Simulation summary

LiZrPtGa (space group F-43m), +3% biaxial strain in the (001) plane
functional: LAK
mean atomic volume: 16.6 Å³ per atom

HfNb2Mo (space group Cmmm)
functional: rev-vdW-DF2
D(E) averaged from about 0.4 eV below to about 0.4 eV above E_F: 1.153 states/eV per atom

Hf3Nb5Ru4 (space group I4/mmm), uniaxial strain ε = -1% along [001]
functional: DFT-r2SCAN
remark: without LO-TO splitting
maximum zone-center phonon frequency (no LO-TO splitting): 234 cm-1

HfGe2SiO8 (space group I-4m2)
functional: RS-DDH
theoretical bandgap: 4.17 eV

Mg2HgZnTe4 (space group I-42m)
functional: DFT-r2SCAN
ρ: 5.222 g/cm³
mean nearest-neighbour (NN) spacing: 2.716 Å
unit-cell parameter a: 6.413 Å
unit cell dimension c: 12.76 Å
average distance between Te and its 4 nearest neighbours: 2.774 Å

HgRh2NiC (space group P4/mmm)
functional: DFT-HSE06
theoretical bandgap: 0.00 eV

Ga2BAs3 (space group Imm2), lattice fixed to that of Ga2BP3
functional: DFT-HSE06
theoretical min. direct gap: 1.536 eV

Rh3Pd3Zn3InGa2 (space group Cmm2), at 4 GPa
functional: MACE-MPA-0 (machine-learned potential)
remark: without LO-TO splitting
maximum zone-center phonon frequency (no LO-TO splitting): 228 cm-1

Zn2SnPbSb4 (space group I-4)
functional: PET-OMat-S (machine-learned potential)
remark: without LO-TO splitting
maximum zone-center phonon frequency (no LO-TO splitting): 186 cm-1

Pt7Ni2 (space group P-31m), under biaxial strain of +0.8% in the (11-20) plane
functional: DFT-r2SCAN
unit-cell parameter a: 4.785 Å
unit cell dimension c: 6.714 Å
ρ: 18.64 g/cm³
mean nearest-neighbour (NN) spacing: 2.675 Å
distance from nickel to the closest atom in its first coordination shell: 2.671 Å
longest Ni bond length in the first coordination shell: 2.778 Å

Mn2Co3Al (space group Cmmm), under biaxial strain of +2.25% in the (100) plane
functional: DFT-r2SCAN
remark: without LO-TO splitting
maximum zone-center phonon frequency (no LO-TO splitting): 373 cm-1

AgAl2AsSe2 (space group I-4m2)
functional: DFT-r2SCAN
mean atomic volume: 24.1 Å³ per atom

In3AlPAs3 (space group Pmm2), at 4 GPa
functional: PET-MAD-S 1.6 (machine-learned potential)
mean atomic volume: 24.8 Å³ per atom

BaPt2Zn3 (space group P6/mmm)
functional: DFT-r2SCAN
basal-plane resistivity due to electron-phonon scattering at 300 K: 29.62 μΩ-cm
ρ_ph(300 K) along c: 10.13 μΩ-cm
λ_e-ph: 0.455
300 K electron mean free path: 7.886 nm

Zn4SSeTe2 (space group P-42m)
functional: GW (G0W0@HSE06)
theoretical min. direct gap: 2.273 eV

TaNb6Au (space group Pm-3)
functional: MACE-MPA-0 (machine-learned potential)
mean atomic volume: 18.2 Å³ per atom

VZn3 (space group P63/mmc)
functional: DFT-r2SCAN
ρ: 7.451 g/cm³
mean nearest-neighbour (NN) spacing: 2.671 Å
unit-cell parameter a: 5.409 Å
unit cell dimension c: 4.346 Å
shortest Zn nearest-neighbor distance: 2.671 Å

In2Ga2As3Sb (space group Amm2)
functional: PET-OMat-S+D3(BJ) (machine-learned potential)
mean atomic volume: 27.2 Å³ per atom

ilmenite-type MgGeO3, under biaxial strain of +3% in the (10-10) plane
functional: DFT-PBEsol
lowest optical-branch frequency at the BZ center (negative for an imaginary mode): 182.1 cm-1

TiRhAg2Al8 (space group P422)
functional: PBEsol+DMFT
maximum long-time d-shell magnetic moment in the paramagnetic phase: 0.260 μB
maximum short-time (τ = 0) d-shell moment: 1.671 μB
quasi-particle mass in units of the bare band mass: 1.093

NaBeP (space group P4/nmm)
functional: AK13
hole effective mass (harmonic mean over directions): 0.524 m₀

BaSrTe2 (space group R-3m), +3% uniaxial strain along [11-20], other dimensions held
functional: SG4
ε_s: 12.7

TaNb5 (space group C2/m)
functional: PET-MAD-S 1.6 (machine-learned potential)
remark: without LO-TO splitting
maximum zone-center phonon frequency (no LO-TO splitting): 174 cm-1

V2Mn3Si (space group R-3m)
functional: WC
remark: doubtful: it includes the strain energy of another functional's geometry
E_f: -0.25 eV per atom